Simulation summary

| compound | symmetry | system | functional | remark | result |
|---|---|---|---|---|---|
| amorphous mixed oxide of indium, gallium and zinc in the atomic proportions 2:3:1 | - | Ga atom (neighbours O at 1.91, 1.94, 1.95 and 2.01 Å; H at 1.65 Å; nearest metal In at 2.87 Å; 1.65 Å from the defect) at an O vacancy with one H 2.0 Å away (charge -1; as H on metal; the missing O was bonded to 1 In and 2 Ga; the metals nearest to the vacant site are In at 1.5 Å, Ga at 2.0 Å, Ga at 2.6 Å, Zn at 3.3 Å and Ga at 3.4 Å) | r2SCAN | not checked against measurements; a learned potential made the glass; it may ionize in a larger cell; metals trap two of the electrons, and in HSE06 such forms are almost never as stable as charge +1; without the cell's charged background, about 0.2 eV higher per unit of positive charge; with the core hole its sign may differ | Ga 1s binding energy shift in the initial-state approximation, relative to the Ga mean in the pristine film -0.21 eV; initial-state gallium 1s core-electron binding energy minus that of the same atom without the defect 0.26 eV |
| Sr-doped polar orthorhombic (Pca2_1) Hf0.5Zr0.5O2 with Sr on 3.12% of cation sites, compensating vacancies on 1.56% and uncompensated vacancies on 1.56% of the O sites | - | stress-free, one quasi-random Zr16Hf15SrO62 cell, single domain, axis 1 the long one and 3 along the polarization as counted from fluorite | r2SCAN | not checked against measurements | piezoelectric strain coefficient d33 -1.2 pm/V; piezoelectric strain coefficient d31 -2.0 pm/V; piezoelectric strain coefficient d32 -2.1 pm/V; piezoelectric strain coefficient d15 0.6 pm/V; piezoelectric strain coefficient d24 9.4 pm/V; d33,f piezo coefficient of a clamped thin film (c-axis direction) -2.42 pm/V |
| wurtzite aluminum nitride | P63mc, #186 | vacancy–hafnium complex (VAl–HfAl), charge -1, spin 1/2, about C1 symmetry, nucleus: N with 4 Al at 1.89 to 1.90 Å, 2.89 Å from the atom with the most spin | HSE06 | - | smallest-magnitude principal value of the ¹⁴N hyperfine tensor 2.33 MHz; intermediate-magnitude principal value of the ¹⁴N hyperfine tensor 2.33 MHz; ¹⁴N HFC tensor principal value of greatest magnitude 8.44 MHz; core-polarization contribution to the ¹⁴N isotropic hyperfine coupling constant -1.84 MHz |
| reaction cyclo[CCHCHCHCHCH]* → cyclo[CCCHCHCHCH]* + H* on Si/Ti-terminated C54-TiSi2(131) (axes a < b < c) | - | - | optB88-vdW//rev-vdW-DF2 | the same calculation in rev-vdW-DF2 missed its lab check | activation barrier relative to the adsorbed reactant 0.95 eV |
| cubic diamond (carbon) | - | substitutional lithium (LiC), charge +1, spin 1, about C3v symmetry, nucleus: C with 4 C at 1.54 to 1.55 Å, 2.36 Å from the atom with the most spin, mean of 3 alike | r2SCAN on HSE06 geometries | may be spin-contaminated | spin-up minus spin-down electron count in the atom's Voronoi cell 0.041 electrons |
| the reaction hfac* + H2O* → Hhfac* + OH* on Rh(100) | - | Hhfac: hexafluoroacetylacetone (enol), hfac: hexafluoroacetylacetonate | optB88-vdW//rev-vdW-DF2 | not checked against measurements | ΔE of reaction with adsorbates at infinite separation -0.31 eV |
| amorphous Ga-Zn oxide (Ga:Zn = 1:5) | - | O atom (bonded to 2 Ga and 1 Zn; to 2 Ga and 2 Zn without the defect; 2.68 Å from the defect) at an O vacancy holding one H (charge +1; as H on metal; the missing O was bonded to 1 Ga and 2 Zn; nearest metals Zn at 1.7 Å, Zn at 1.8 Å, Ga at 2.9 Å, Zn at 3.0 Å and Zn at 3.5 Å) | LAK on r2SCAN geometries | such values missed their lab check; a learned potential made the glass | ¹⁷O QCC (C_Q) 4.23 MHz |
| amorphous mixed oxide of indium, gallium and zinc in the atomic proportions 1:3:6 | - | Zn atom (bonded to 4 O; 3.43 Å from the defect) at an O vacancy holding one H (charge -1; as H on metal; the missing O was bonded to 2 Ga and 1 Zn; nearest metals Ga at 1.7 Å, Zn at 1.9 Å, Ga at 2.5 Å, Zn at 3.2 Å and Ga at 3.3 Å) | LAK on r2SCAN geometries | such values missed their lab check; a learned potential made the glass; it may ionize in a larger cell; metals trap two of the electrons, and in HSE06 such forms are almost never as stable as charge +1; the sign means little, as η is near 1 | ⁶⁷Zn quadrupole coupling C_Q (eQV_zz/h) -34.5 MHz |
| CH3N(CH)CH2 adsorbed on the Pt(111) surface | - | - | rev-vdW-DF2 | - | net atoms-in-molecules (AIM) charge of the adsorbate 0.25 e; ΔΦ (after minus before adsorption) at one adsorbate per 1.29 nm² -1.38 eV; highest adsorbate normal-mode frequency (harmonic approximation) 3057 cm-1 |
| MoOCl4_ad on the Si termination of tetragonal MoSi2(112) already bearing I adatoms at an areal density of 5.6 nm⁻² | - | 1.24 nm² cell | optB88-vdW//rev-vdW-DF2 | the same calculation in rev-vdW-DF2 missed its lab check on clean surfaces; the surface itself rearranges; the layer rearranges into a higher form than its reference, and a lower one may exist; it may split as it lands; the search may have missed a lower arrangement of the layer; it binds differently on the clean surface | change in adsorbate binding energy from the clean surface (positive = weakened, negative = strengthened) 1.45 eV |
| Si | Fd-3m | Ti on Si's site at the perfect screw dislocation, Burgers vector 1/2⟨110⟩, line along ⟨110⟩, core structure: glide set, reconstructed with a double period, one defect per 15.4 Å of line | r2SCAN | this method missed its lab check | segregation energy to the dislocation with E_F at VBM + 0.21 eV, sign chosen so that positive means attraction 1.32 eV; segregation energy to the dislocation with E_F at VBM + 0.57 eV, sign chosen so that positive means attraction 1.33 eV |
| Mo(110) (clean) | - | band of the symmetric C-H stretch of CH3 bonded to C (2 modes per cell) at the reacting site after the step SiH3(NiPr2) → SiH3* + NiPr2*, 1.1 nm² cell | rev-vdW-DF2 | such values missed their lab check in r2SCAN+rVV10; the product may have lower forms | harmonic vibrational frequency (intensity-weighted average) 2939 cm-1 |
| amorphous mixed oxide of indium, gallium and zinc in the atomic proportions 3:2:1 | - | Ga atom (bonded to 4 O; 3.81 Å from the defect) at an O vacancy with one H 2.9 Å away (charge -1; as H on metal; the missing O was bonded to 1 In, 1 Ga and 2 Zn; the metals nearest to the vacant site are Ga at 1.7 Å, In at 1.9 Å, Zn at 2.2 Å, Zn at 2.3 Å and In at 3.6 Å) | r2SCAN | such values missed their lab check; a learned potential made the glass; it may ionize in a larger cell; metals trap two of the electrons, and in HSE06 such forms are almost never as stable as charge +1; the sign means little, as η is near 1 | nuclear quadrupole coupling constant C_Q of ⁷¹Ga 11.5 MHz; EFG asymmetry parameter η 1 |
| InGaZnO4 in the amorphous phase | - | Zn atom (bonded to 4 O; 3.91 Å from the defect) at an O vacancy with one H 3.5 Å away (charge -1; as H on metal; the missing O was bonded to 3 In and 1 Ga; the metals nearest to the vacant site are In at 1.6 Å, In at 1.8 Å, In at 2.2 Å, Zn at 3.5 Å and Ga at 3.6 Å) | r2SCAN | such values missed their lab check; a learned potential made the glass; metals trap two of the electrons, and in HSE06 such forms are almost never as stable as charge +1 | ⁶⁷Zn quadrupole coupling C_Q (eQV_zz/h) 34.7 MHz; EFG asymmetry parameter η 0.25 |
| amorphous In-Zn oxide (In:Zn = 1:1) | - | Zn atom (bonded to 4 O; 2.16 Å from the defect) at an O vacancy (charge +2; the missing O was bonded to 1 In and 3 Zn; nearest metals In at 1.9 Å, Zn at 2.2 Å, Zn at 2.6 Å, Zn at 3.0 Å and Zn at 3.3 Å) | r2SCAN | such values missed their lab check; a learned potential made the glass; includes a lasting rearrangement of the glass | ⁶⁷Zn quadrupole coupling C_Q (eQV_zz/h) -25.3 MHz; EFG asymmetry parameter η 0.70 |
| interstitial O in the near-interface region of the HfO2/GaN(0001) system | - | 5.4 Å into the GaN from interface 2, the N face, (000-1), of GaN against HfO2, bonded to 4 Ga at charge +2, bonded to 2 Ga + 1 N at charge 0, Fermi level at the VBM of GaN, against O2 molecules | HSE06 | one site in one model; includes a wider rearrangement of the stack; the defect moves or rebonds away from this site; not checked against measurements | E_form(q = +2) -1.10 eV; E_form(q = +1) 0.41 eV |